a mean-field microkinetic model on optB88-vdW//rev-vdW-DF2 (worse than guessing on published processes) predicts that thermal ALD of Ru on Ru(10-11) from Ru(EtCp)(dmpd), then O3, then H2 (doses: 10 Pa for 2 s then 100 Pa for 10 s then 100 Pa for 10 s, with 5 s purges, dmpd: 2,4-dimethylpentadienyl) (remark: this model missed its lab check; the model has no sink for the precursor's carbon, so any that stays limits growth; saturation is unsure, as dense layers rebuild the surface; no growth of Ru; that may be false, as this functional puts deposition too far uphill) has a net per-cycle Ru growth at 100 °C of 0.00 atoms/nm².